Pd2FeMn (space group I4/mmm) was studied in HSE (remark: not the ground state), where its volume equals 14.9 Å^3/atom.
Sn3Tl5 (space group P4/mmm) was studied in optB88-vdW, where its volume equals 31.1 Å^3/atom.
PbPdI6 (space group R-3m) (+1.5% biaxial strain in the (0001) plane) was studied in r2SCAN-L, where its volume equals 43.9 Å^3/atom.
Within PET-OMAD-S (machine-learned potential), Mg2Sr2SiGe (space group Pmma) is found to have a volume of 25.3 Å^3/atom.